DFT results

- V5Al2C3 (R-3m): DFT-r2SCAN modulus of rigidity 152 GPa, Young modulus 365 GPa
- Sr2MnInO5 (Ima2), element: Mn: PBEsol+U+V mean linear-response U 7.02 eV, mean extended Hubbard parameter V for metal–ligand pairs (linear response) 1.38 eV, d-projected weight at the valence-band maximum (VBM) within PBEsol+U+V 0.0 %